Computed values

Within harmonic transition-state theory on optB88-vdW//rev-vdW-DF2, the reaction Mo(acac)3* → Mo(CH3C(O)CC(CH3)O)(acac)2* + H* on Mo(110) precovered with 3.4 C2H5 per nm² (1.75 nm² cell, acac: acetylacetonate) (remark: the same calculation in rev-vdW-DF2 missed its lab check on clean surfaces' barriers; may be too fast, as any rise to the separated fragments isn't counted) is found to have a base-10 logarithm of the forward reaction rate constant in s⁻¹ at 200 °C of 12.0, a base-10 logarithm of the forward reaction rate constant in s⁻¹ at 300 °C of 12.3, a base-10 logarithm of the forward reaction rate constant in s⁻¹ at 400 °C of 12.5 and a log10 γ (reaction probability per gas-phase collision with the surface, no blocking by the layer, 300 °C) of 0.0.

Within harmonic transition-state theory on r²SCAN+rVV10//rev-vdW-DF2, the reaction Rh(EtCp)* + O* → Rh* + cyclo[C(CH2CH3)CH(O)CHCHCH]* on Rh(100) (remark: the same calculation in rev-vdW-DF2 missed its lab check on barriers; the saddle is only one stage's, and another may be higher; DFT didn't follow the whole path) is found to have a log10 of the site-normalized forward rate constant in s⁻¹ at unit coverages, 200 °C of -8.5, a log10 of the site-normalized forward rate constant in s⁻¹ at unit coverages, 300 °C of -4.9, a log10 of the site-normalized forward rate constant in s⁻¹ at unit coverages, 400 °C of -2.4 and a log10 of the reverse reaction rate per site in s⁻¹ at unit coverages and 300 °C of 0.8.